Calculated properties

formula	space group	case	method	result
K2Na3H5	#12	-	HSE06	lowest Γ-point phonon frequency excluding acoustic modes (imaginary reported as negative) 81.38 cm⁻¹
Rb2PdF3Cl	#38	+6.75% shear deformation between [001] and [010]	r2SCAN	lowest Γ-point phonon frequency excluding acoustic modes (imaginary reported as negative) 65.31 cm⁻¹
GaAl2N3	Immm	-2.4% uniaxial strain along [010]	PBEsol	lowest Γ-point phonon frequency excluding acoustic modes (imaginary reported as negative) 178.7 cm⁻¹; average lattice thermal conductivity at 300 K 26.40 W/m·K; average lattice thermal conductivity of the isotopically pure crystal at 300 K 26.62 W/m·K
NaLiSeO4	I-4	-	SevenNet-l3i5 (machine-learned potential)	lowest Γ-point phonon frequency excluding acoustic modes (imaginary reported as negative) 118.4 cm⁻¹
Si3GeSn2	#119	-	LDA	lowest Γ-point phonon frequency excluding acoustic modes (imaginary reported as negative) 63.67 cm⁻¹
RbLiZnF6	#149	under uniaxial strain of -0.75% in the [0001] direction	HSE06	lowest Γ-point phonon frequency excluding acoustic modes (imaginary reported as negative) -441.9 cm⁻¹
SrLu2S2H4	#139	uniaxial [100] strain of +1%, laterally clamped	PBEsol	lowest Γ-point phonon frequency excluding acoustic modes (imaginary reported as negative) 69.97 cm⁻¹
rhombohedral perovskite BiAlO3	-	under biaxial strain of +2.4% in the (11-20) plane	r2SCAN	lowest Γ-point phonon frequency excluding acoustic modes (imaginary reported as negative) 56.71 cm⁻¹; one-third of the trace of the high-frequency dielectric tensor 5.217; n_∞ (orientational average) 2.284
Hg4SSe2Te	P-4m2	on the lattice of Cd4SSe2Te	PET-OMat-S (machine-learned potential)	lowest Γ-point phonon frequency excluding acoustic modes (imaginary reported as negative) 14.39 cm⁻¹
ZrTaSn	#129	-	PBEsol	lowest Γ-point phonon frequency excluding acoustic modes (imaginary reported as negative) 79.83 cm⁻¹
RbK3Na2As2	#156	uniaxial [11-20] strain of -3%, laterally clamped	PET-OMat-S (machine-learned potential)	lowest Γ-point phonon frequency excluding acoustic modes (imaginary reported as negative) 47.79 cm⁻¹
Tl2SeI4	#139	-	PBEsol	lowest Γ-point phonon frequency excluding acoustic modes (imaginary reported as negative) 21.05 cm⁻¹